Computed values

formula	symmetry	system	theory	remark	E_surf [J/m2]
(100)-oriented Sr2IrO3 surface	Immm	7.3-Å-thick slab	HSE06	doubtful: it includes the strain energy of another functional's geometry	1.11
(001)-oriented VMo2 surface	C2/m	17.4-Å-thick slab	HSE06	doubtful: it includes the strain energy of another functional's geometry	3.17
(100)-oriented Ti3AuAl2 surface	Cmmm	7.8-Å-thick slab	r²SCAN	-	1.82
(110)-oriented Sc5GeTe4 surface	I4/m	12.9-Å-thick slab	PBEsol	-	0.60
(110)-oriented Y2CuGa surface	P4/mmm	12.1-Å-thick slab	mBEEF	doubtful: it includes the strain energy of another functional's geometry	1.07
(100)-oriented CsCu2Cl2I surface	P2_1/m	14.1-Å-thick slab	HSE12s	doubtful: it includes the strain energy of another functional's geometry	0.10
(100)-oriented Cs2RuO2Cl4 surface	I4/mmm	10.9-Å-thick slab	PET-MAD-S 1.6 (machine-learned potential)	-	0.14
(010)-oriented SrH2PbO2Br2 surface	Cm	10.1-Å-thick slab	r²SCAN	-	0.47